BaMgAu (space group P-6m2), Sr on the Ba site, substitution level 1/8 by vdW-DF3-opt2 (remark: doubtful: it includes the strain energy of another functional's geometry) -> energy of substitution -0.04 eV
ScPd2Cu (space group P4/mmm), Ag substituting for Cu, 1 in 8 by PBEsol -> energy of substitution 0.11 eV
Ba2ScSbO6 (space group Fm-3m), P on the O site, substitution level 1/24 by HSE06 (remark: doubtful: it includes the strain energy of another functional's geometry) -> energy of substitution 7.91 eV
Zr5Te4 (space group I4/m), Ca on the Zr site (12-fold site), substitution level 1/15 by MS1 (remark: doubtful: it includes the strain energy of another functional's geometry) -> energy of substitution 1.59 eV
Ti2MoCo (space group Fm-3m), vanadium on the Ti site, substitution level 1/16 by PET-OMat-S (machine-learned potential) -> energy of substitution 0.18 eV
SnGe3O8 (space group P2/m), N substituting for O (site 3 of 4), 1 in 32 by r²SCAN+D3(BJ)-ATM -> energy of substitution 4.25 eV
TiAl2 (space group I4/mmm), Hg on the Al site, substitution level 1/18 by TM (remark: doubtful: it includes the strain energy of another functional's geometry) -> energy of substitution 0.60 eV
LaBiTe (space group P4/nmm), Se on the Te site, substitution level 1/8 by PET-OMAD-S (machine-learned potential) -> energy of substitution -0.72 eV
BaZnPb (space group P6_3/mmc), Cd on the Zn site, substitution level 1/8 by PET-OMat-S (machine-learned potential) -> energy of substitution -0.05 eV
Ba2SrO3 (space group Fddd), S on the O site (site 1 of 2), substitution level 1/12 by MACE-MPA-0 (machine-learned potential) -> energy of substitution 1.76 eV
CuGe3As4 (space group Pmn2_1), Sb on the As site (site 1 of 3), substitution level 1/16 by HSE06 -> energy of substitution 0.38 eV
CuBC4N4 (space group P-43m), Re substituting for Cu, 1 in 4 by r²SCAN+rVV10 -> energy of substitution 4.05 eV
La4Ir3Ga (space group Pmm2), Co on the Ir site (site 2 of 3), substitution level 1/12 by r2SCAN -> energy of substitution 1.96 eV
half-Heusler TiPtGe, Pb on the Ge site, substitution level 1/8 by HSE06 (remark: doubtful: it includes the strain energy of another functional's geometry) -> energy of substitution 1.47 eV
Nb4Cu3 (space group Cmmm), Pt substituting for Cu, 1 in 12 by PBEsol -> energy of substitution -1.40 eV
Ti5Se4 (space group I4/m), Ta on the Ti site (12-fold site), substitution level 1/15 by optB88-vdW (remark: doubtful: it includes the strain energy of another functional's geometry) -> energy of substitution 0.57 eV
La2Pt2Pd4B (space group I4/mmm), Zn on the Pt site, substitution level 1/8 by MACE-MPA-0 (machine-learned potential) -> energy of substitution 1.61 eV
Sc5Si3 (space group P6_3/mcm), Y on the Sc site (15-fold site), substitution level 1/30 by PET-OMAD-S (machine-learned potential) -> energy of substitution 0.17 eV
GeSi5C2 (space group P3m1), N on the C site (next to 4 Si), substitution level 1/8 by PBEsol -> energy of substitution -0.30 eV
InSbSe3, Ti substituting for In in a sheet, 1 in 4 by r2SCAN -> energy of substitution -1.27 eV
Ca3SiO (space group Imma), S substituting for O, 1 in 6 by MACE-MPA-0 (machine-learned potential) -> energy of substitution 3.69 eV
Ta2NbVO10 (space group Amm2), Mo on the Ta site (site 1 of 2), substitution level 1/4 by r2SCAN -> energy of substitution 3.36 eV
chalcopyrite AgInTe2, Be on the In site, substitution level 1/8 by HSE06 (remark: doubtful) -> energy of substitution 1.15 eV
FeB (space group Cmcm), Ni on the Fe site, substitution level 1/12 by PET-OMat-S (machine-learned potential) -> energy of substitution 0.39 eV